1. nickel cobalt sulfide (NiCo$_{2}$S$_{4}$) in I4$_{1}$/amd, no. 141, Sb atom occupying a Ni lattice site (Sb$_\text{Ni}$), site fraction 1/4: DFT-LDA (remark: doubtful: it includes the strain energy of another functional's geometry) substitution energy 2.6 eV
2. Zr$_{3}$N$_{2}$ in C2/m, no. 12, Ti atom occupying a Zr lattice site (Ti$_\text{Zr}$) (site 1 of 2), site fraction 1/21: DFT (r2SCAN) substitution energy 0.6 eV